In experiments on BeF2 (amorphous, glass), the density is 1.99 g/cm³. Calculations on BeF2 (space group Pbcm) with rev-vdW-DF2 yield a density of 2.43 g/cm³.
With r2SCAN, we obtain for Ge$_{2}$TaO$_{6}$ (space group C2/c) a net moment of 0.00 μB/atom.
Calculations on RaTiF$_{6}$ (space group F$\bar{4}$3m) with PBEsol yield a shear modulus of 5 GPa and a Young's modulus of 14 GPa.
Calculations on ordered Cd$_{0.5}$Zn$_{0.5}$Te (space group P$\bar{4}$m2) with r2SCAN+rVV10 yield an energy of formation of -0.51 eV/atom.
With r2SCAN, we obtain for the (0001) surface of Ca3AgCoFe3O12 (space group R3) a surface energy of 0.99 J/m2.
With r2SCAN+U, we obtain for Fe$_{12}$V$_{5}$O$_{26}$(PO$_{4}$) (space group C2) a lead of parallel spins over the best other order of -71 meV per magnetic atom.
With r2SCAN, we obtain for CuPtSc$_{2}$O$_{6}$ (space group C2/m) an energy of formation of -2.27 eV/atom.
Calculations on SrCa$_{3}$Pb$_{2}$Sn$_{2}$Po$_{6}$Te$_{2}$ (space group Fmmm) with r2SCAN yield a bulk modulus of 38 GPa.
Calculations on Ca2SnI3 (space group P-3m1) with HSE06 yield a calculated least direct gap of 1.39 eV and a calculated band gap with spin-orbit coupling of 1.08 eV.
With r2SCAN+rVV10, we obtain for Ge$_{5}$C$_{2}$F$_{2}$ (space group P2$_{1}$/m) a volume of 18.4 Å³/atom.
Calculations on ordered Hf$_{0.5}$Ti$_{0.5}$Mn$_{2}$ (space group R3m) with r2SCAN yield a largest atomic moment of 2.85 μB, a magnetisation of 0.52 T and a size of the spin polarisation at Fermi level of 39 %.
With r2SCAN, we obtain for AuInHfF$_{6}$ (space group Cmme) a net moment of 0.00 μB/atom.
With r2SCAN, we obtain for LaZnO$_{2}$ (space group P4/mmm) a net moment of 0.00 μB/atom.
Calculations on NaMn2P2 (space group P-3m1) with r2SCAN yield a volume of 19.2 Å³/atom.
Calculations on Ir$_{2}$O$_{2}$F$_{3}$ (space group Imm2) with r2SCAN yield a density of 9.61 g/cm³, a cohesive energy of 4.45 eV/atom and a states at Fermi level of 0.284 per eV per atom.
Calculations on 1T-VS$_{2}$ with r2SCAN+D4 yield a density of 3.59 g/cm³, an energy above competing phases of 30 meV/atom and a states at Fermi level of 0.14 per eV per atom.
With r2SCAN+U, we obtain for LaV$_{3}$O$_{6}$ (space group C222$_{1}$) a net moment of 0.00 μB/atom.
With r2SCAN, we obtain for ordered Ba0.5Sr0.5HfN2 (space group P4/nmm) a volume of 17.3 Å³/atom.
With r2SCAN+U, we obtain for Mn$_{7}$SiO$_{16}$ (space group Immm) (remark: the magnetic order is undecided) a net moment of 0.12 μB/atom.
With r2SCAN+rVV10, we obtain for Mg$_{3}$NiSb (space group P2) (remark: the magnetic order is undecided) a net moment of 0.04 μB/atom.
With r2SCAN+rVV10, we obtain for ZrVTe$_{4}$ (space group P2$_{1}$/m) a volume of 28.3 Å³/atom.
Calculations on FeZrF$_{7}$ (space group P2$_{1}$) with r2SCAN+U+rVV10 yield a largest atomic moment of 4.08 μB, a magnetisation of 0.00 T and a lead of parallel spins over the best other order of -115 meV per magnetic atom.
In the lab, NiFe2O4 (Fd-3m) shows a Young's modulus of 180 GPa. In the lab, NiFe2O4 (trevorite, Fd-3m) shows a shear modulus of 71.3 GPa (ultrasonic). Calculations on NiFe$_{2}$O$_{4}$ (space group C2/m) with r2SCAN+U yield a shear modulus of 74 GPa and a Young's modulus of 196 GPa.
Calculations on ScAl3C3 (space group Pbca) with HSE06 yield a calculated band gap of 0.78 eV.
With r2SCAN+rVV10, we obtain for In4As3P (space group P-43m) a bulk modulus of 63 GPa.
With r2SCAN, we obtain for Cr$_{2}$InSi (space group P$\bar{1}$) a largest atomic moment of 3.14 μB, a magnetisation of 0.00 T, a size of the spin polarisation at Fermi level of 0.00 % and a lead of parallel spins over the best other order of -242 meV per magnetic atom.
Calculations on CaCSbF (space group Pm) with r2SCAN yield an energy above competing phases of 67 meV/atom, a cohesive energy of 5.08 eV/atom and a states at Fermi level of 0.08 per eV per atom.
Calculations on Ba$_{4}$Ca$_{3}$MgSi$_{4}$ (space group Pm) with r2SCAN yield a volume of 31.8 Å³/atom.
With r2SCAN+rVV10, we obtain for Au$_{4}$MoTe$_{4}$ (space group P$\bar{3}$) a density of 9.14 g/cm³, an energy above competing phases of 173 meV/atom, a cohesive energy of 3.44 eV/atom and a states at Fermi level of 0.05 per eV per atom.
Calculations on Ni$_{3}$NbO$_{6}$ (space group Pbcn) with r2SCAN+U yield a net moment of 0.00 μB/atom.
Calculations on Sn$_{5}$C (space group Pm) with r2SCAN yield a net moment of 0.00 μB/atom.
Calculations on AlNbIrTe5 (space group P21/m) with r2SCAN+rVV10 yield a volume of 27.8 Å³/atom.